Calculated properties

crystal  symmetry  case  theory  electronic density of states near the Fermi level (within about 0.2 eV) [states/eV per atom]
Sc3PtZn3Si2(10-10)  P-62m  film thickness 22.5 Å  r²SCAN  0.353